Computed values

With HSE06, we obtain for Ga at the Pt position (Ga_Pt) in Ni2PdPtGe4 (Pm) (1-in-4 replacement) an average DOS within approximately ±0.4 eV of the Fermi level of 0.260 states/eV per atom.
Calculations on GaFe4Sc (F-43m) with r2SCAN+rVV10 yield an average DOS within approximately ±0.4 eV of the Fermi level of 0.773 states/eV per atom, a spin polarization near EF of -35.47 % and a maximum spin magnetic moment on a single atom of 2.553 μ_B.
Calculations on Ca substituting for Mg in MgIrNiGa (F-43m) (12.5% Ca) with HSE06 yield an average DOS within approximately ±0.4 eV of the Fermi level of 0.315 states/eV per atom.
Calculations on CuRhHf4 (P4/mmm) with r2SCAN yield an average DOS within approximately ±0.4 eV of the Fermi level of 0.649 states/eV per atom.
With HSEsol, we obtain for a neutral Mg-site vacancy (V_Mg) (site 2 of 2) in TiTa3Mg4N8 (R-3m) (32-atom supercell) an average DOS within approximately ±0.4 eV of the Fermi level of 0.203 states/eV per atom.
Calculations on Sn6V6Y (P6/mmm) with r2SCAN+SOC yield an average DOS within approximately ±0.4 eV of the Fermi level of 0.557 states/eV per atom.
Calculations on W at the Zr position (W_Zr) in CoTi4Zr (P4/mmm) (1-in-4 replacement) with PBEsol yield an average DOS within approximately ±0.4 eV of the Fermi level of 1.179 states/eV per atom and a spin polarization near EF of -0.34 %.
Calculations on a neutral Te-site vacancy (V_Te) in AuAsTe (Pnma) (24-atom supercell) with HSE06 yield an average DOS within approximately ±0.4 eV of the Fermi level of 0.266 states/eV per atom.
Calculations on Ga8RhIr5La4Mg2 (I-42m) with r2SCAN yield an average DOS within approximately ±0.4 eV of the Fermi level of 0.656 states/eV per atom and an E_mix (ref. MgLa2Ir3Ga4 and MgLa2Rh3Ga4, both P-4m2) of 0.934 meV atom⁻¹.
With r2SCAN+SOC, we obtain for neutral C at an interstitial site (C_i) in Al9CuAgPt (P4mm) (48-atom supercell) an average DOS within approximately ±0.4 eV of the Fermi level of 0.293 states/eV per atom.
With LDA, we obtain for Ti substituting for Hf in HfTa2AlC2 (P63/mmc) (25% Ti) an average DOS within approximately ±0.4 eV of the Fermi level of 0.280 states/eV per atom.
With mBEEF, we obtain for Se at the W position (Se_W) in tungsten diarsenide (C2/m) (1-in-12 replacement) an average DOS within approximately ±0.4 eV of the Fermi level of 0.378 states/eV per atom.
With r2SCAN, we obtain for Ca at the Mg position (Ca_Mg) in GaAuMg2Sr (I4mm) (1-in-10 replacement) an average DOS within approximately ±0.4 eV of the Fermi level of 0.566 states/eV per atom.
With HSE12s, we obtain for a neutral Pd-on-Mg antisite in MgPd4Zn3 (P4/mmm) (32-atom cell) an average DOS within approximately ±0.4 eV of the Fermi level of 0.192 states/eV per atom.
Calculations on Hg at the Au position (Hg_Au) in AuPt6Rh (P4/mmm) (1-in-4 replacement) with WC yield an average DOS within approximately ±0.4 eV of the Fermi level of 1.451 states/eV per atom.
Calculations on N at the O position (N_O) (site 1 of 4) in Ru3Ba4O10 (Cmce) (1-in-20 replacement) with r2SCAN yield an average DOS within approximately ±0.4 eV of the Fermi level of 0.327 states/eV per atom, a spin polarization near EF of -47.59 %, a total magnetic moment per cell of 5 μ_B and a maximum spin magnetic moment on a single atom of 0.826 μ_B.
Calculations on a neutral Au-site vacancy (V_Au) in AuPt5Mg2 (Pbam) (32-atom supercell) with optB88-vdW yield an average DOS within approximately ±0.4 eV of the Fermi level of 0.746 states/eV per atom.
With LDA, we obtain for CuPdYLa (F-43m) an average DOS within approximately ±0.4 eV of the Fermi level of 0.806 states/eV per atom.
Calculations on Fe substituting for Ir in RuIr3 (Pm-3m) (1 in 24) with PBEsol yield an average DOS within approximately ±0.4 eV of the Fermi level of 0.900 states/eV per atom, a spin polarization near EF of 0.06 % and a maximum spin magnetic moment on a single atom of 2.084 μ_B.
With MS-PBEl, we obtain for AlZr2HfN (Cmcm) an average DOS within approximately ±0.4 eV of the Fermi level of 0.549 states/eV per atom and an E_mix (ref. Hf3AlN and Zr3AlN, both Cmcm) of 2.855 meV atom⁻¹.
Calculations on vanadium at the Cr position (site 2 of 2) in CrTiN2 (P-3m1) (1-in-12 replacement) with r2SCAN (remark: not the ground state; doubtful) yield an average DOS within approximately ±0.4 eV of the Fermi level of 0.292 states/eV per atom, a spin polarization near EF of -13.55 %, a total magnetic moment per cell of 27.05 μ_B and a maximum spin magnetic moment on a single atom of 2.590 μ_B.
Calculations on Zn substituting for Cu (10-fold site) in Ir2Cu3Al5 (C2/m) (1 in 12) with HSE06 yield an average DOS within approximately ±0.4 eV of the Fermi level of 0.269 states/eV per atom.
With r2SCAN, we obtain for NiCoLa (P-6m2) (remark: doubtful: the average over energy may be far from the value at the Fermi level itself, and can even change the other way) an average DOS within approximately ±0.4 eV of the Fermi level of 1.335 states/eV per atom.
Calculations on a neutral Ti-site vacancy (V_Ti) (site 2 of 3) in Al8CuTi3 (Imm2) (24-atom supercell) with r2SCAN yield an average DOS within approximately ±0.4 eV of the Fermi level of 0.465 states/eV per atom.
Calculations on Ga3Zn6Au3Sr2Ba (Fmm2) with r2SCAN yield an average DOS within approximately ±0.4 eV of the Fermi level of 0.439 states/eV per atom and an E_mix (ref. BaAuZn2Ga and SrAuZn2Ga, both I4mm) of 1.679 meV atom⁻¹.
Calculations on neutral N at an interstitial site (N_i) in RuNiCaGe2 (I-4m2) (25-atom supercell) with r2SCAN yield an average DOS within approximately ±0.4 eV of the Fermi level of 0.400 states/eV per atom.
With r2SCAN, we obtain for a neutral Zr-on-Mo antisite (site 1 of 3) in Zr2TiMo3N6 (P312) (36-atom cell) an average DOS within approximately ±0.4 eV of the Fermi level of 0.318 states/eV per atom.
With SOGGA, we obtain for Co4WV3Ge4 (Pm) an average DOS within approximately ±0.4 eV of the Fermi level of 0.874 states/eV per atom.
With TPSS, we obtain for Ag substituting for Ni in AuNiBi (F-43m) (1 in 8) an average DOS within approximately ±0.4 eV of the Fermi level of 0.479 states/eV per atom.
With optB86b-vdW, we obtain for Te at the Ta position (Te_Ta) (site 2 of 2) in 6R-tantalum disulfide (1-in-8 replacement) an average DOS within approximately ±0.4 eV of the Fermi level of 0.443 states/eV per atom.
Calculations on N at the O position (N_O) (4-fold site) in PuSrO4 (R-3m) (1-in-16 replacement) with r2SCAN+SOC (remark: doubtful) yield an average DOS within approximately ±0.4 eV of the Fermi level of 0.192 states/eV per atom.
Calculations on a neutral In-on-Sb antisite in CoNiInSb (Pmma) (32-atom cell) with PBEsol yield an average DOS within approximately ±0.4 eV of the Fermi level of 0.702 states/eV per atom, a spin polarization near EF of -28.61 %, a total magnetic moment per cell of 5.316 μ_B and a maximum spin magnetic moment on a single atom of 0.899 μ_B.